Y9Zn2Ga (Cmmm)
functional: PBEsol
bulk modulus B: 49 GPa

(11-20)-oriented ordered ZnS₀.₇₅Te₀.₂₅ surface (R3m), 5.9 Å thick film
functional: HSE12s+SOC
electron affinity χ: 3.23 eV

(001)-oriented Cu₂Mg₂Ca surface (C2/m), 10.0 Å thick film
functional: r2SCAN
calculated VBM–CBM gap: 0.00 eV

LaZnC (C2/m), Mg substituting for Zn, 1 in 8
functional: HSE12s
electronic DOS in a window of about ±0.4 eV centered on the Fermi energy: 0.570 states/eV per atom

HfK₂HF₅ (Amm2)
functional: PBEsol
remark: doubtful: two programs disagree under PBEsol
transverse acoustic velocity vT in polycrystalline form: 2.233 km/s

GaRh₂V (P4/mmm), substitutional Cu impurity at the Rh site (Cu_Rh), 1-in-16 replacement
functional: r2SCAN+SOC
ΔE_sub: 1.19 eV

(100)-oriented Cu₅Ni surface (C2/m), 3.8 Å thick film
functional: PBEsol
work function φ: 4.61 eV

TaPd2 (Immm), (010) surface, 5.8 Å film
functional: r2SCAN
electronic DOS in a window of about ±0.2 eV centered on the Fermi energy: 0.955 states/eV per atom

ScIrGa2 (P21/m), (001) surface, 9.6 Å film
functional: PET-OMAD-S (machine-learned potential)
surface formation energy: 1.14 J/m^2

Y2IrSi (C2), Au substituting for Ir, 1 in 7
functional: mBEEF
remark: doubtful: it includes the strain energy of another functional's geometry
ΔE_sub: -0.12 eV

LaZnAsN (R3m), (11-20) surface, 5.9 Å film
functional: HSE06
calculated VBM–CBM gap: 0.00 eV

CuNi₃Co₂ (P-3m1)
functional: SOGGA
magnetic moment: 0.82 μ_B/atom

(11-20)-oriented CoSnMgF₆ surface (P312), 5.3 Å thick film
functional: HISS
IP: 8.01 eV

Ti3Al (I4/mmm), Pb substituting for Al, 1 in 9
functional: PBEsol
electronic DOS in a window of about ±0.4 eV centered on the Fermi energy: 1.095 states/eV per atom

FeRuP₄ (P2/m)
functional: SevenNet-0 (machine-learned potential)
formation energy per atom: -0.57 eV per atom

PtSn₂TaSe₈ (P3m1), substitutional S impurity at the Se site (S_Se) (site 5 of 8), 1-in-32 replacement
functional: PET-MAD-S 1.6 (machine-learned potential)
remark: doubtful: it includes the strain energy of another functional's geometry
ΔE_sub: -0.01 eV

Al₃Ag₅ (Cm), neutral vacancy on the Al sublattice (V_Al) (next to 8 Ag and 4 Al), Ag-rich environment, 32 atoms per supercell
functional: r2SCAN
formation energy E_f: 0.59 eV

Si₈C₇Ge (Amm2), substitutional B impurity at the C site (B_C) (site 1 of 4), 1-in-14 replacement
functional: HSE06
remark: doubtful: it includes the strain energy of another functional's geometry
ΔE_sub: 1.40 eV

(100)-oriented CuSrSF surface (P4/nmm), 13.6 Å thick film
functional: SG4
remark: doubtful: it includes the strain energy of another functional's geometry
surface formation energy: 0.59 J/m^2

Cu₄Pd₇Ti (P-3m1), substitutional In impurity at the Pd site (In_Pd) (next to 4 Cu, 7 Pd and 3 Ti), doped with 14.3% indium
functional: r2SCAN
unit cell dimension a: 4.353 Å
cell length c: 10.54 Å
⟨dNN⟩ (dopant site, 14-fold coordination): 2.865 Å
change in average atomic volume: 3.697 %

(101)-oriented MgCa₄ surface (I4/m), 11.1 Å thick film
functional: PBEsol
work function φ: 2.74 eV

Ni2P2O7 (C2/m), neutral O vacancy (site 2 of 3), 33-atom cell
functional: PBEsol
remark: not the ground state
net spin magnetisation per cell: 12 μB
maximum site-projected spin moment: 1.632 μB

(010)-oriented TiSi surface (Cmmm), 12.4 Å thick film
functional: r2SCAN
surface formation energy: 1.19 J/m^2

(10-10)-oriented Sn₈Co surface (P-62m), 13.9 Å thick film
functional: PET-OMat-S (machine-learned potential)
surface formation energy: 0.23 J/m^2